Computed values

[r²SCAN's bands fitted to HSE06's (with spin-orbit coupling)] In2TeSe (space group P-6m2): Eg of the adopted band structure in HSE06 with spin-orbit interaction = 0.59 eV
[r²SCAN] Ag2MgSiTe4 (space group I-42m): electronic dielectric permittivity εel (r2SCAN meta-GGA) = 7.99